| Crystal | Space group | Method | Remark | Result |
|---|---|---|---|---|
| NaTaF6 | Fm-3m | PBE0 | - | calculated smallest direct band-gap energy Eg,dir 9.54 eV; density 3.53 g/cm³; decomposition energy (negative if stable) -97 meV per atom |
| monoclinic Hg3F7 | #12 | r²SCAN | - | density 8.21 g/cm³; decomposition energy (negative if stable) 41 meV per atom; atomization energy per atom 2.19 eV per atom |
| cubic Cs2AlCrF6 | #225 | r2SCAN+U | the magnetic order is undecided | net spin moment 0.50 μB/atom |
| cubic Ba2CrMoO6 | #225 | r²SCAN | - | maximum local magnetic moment 2.26 Bohr magnetons; Js 0.18 T; abs(P(EF)) 100 %; E(lowest non-FM order) − E(FM) 128 meV per magnetic atom |
| Na3CuSeCl2 | P63/mmc | r2SCAN+rVV10 | - | formation energy -1.52 eV per atom |
| rhombohedral Be3BN3 | #161 | r²SCAN | - | density 2.47 g/cm³; atomization energy per atom 5.63 eV per atom |
| cubic Cs2LiScF6 | #225 | DD-r2SCANH with spin-orbit coupling | - | difference between the lowest direct and fundamental band gaps (E_dir − Eg) in DD-r2SCANH 0.00 eV |
| RbCoO2 | P42/m | r2SCAN+U | - | net spin moment 0.20 μB/atom |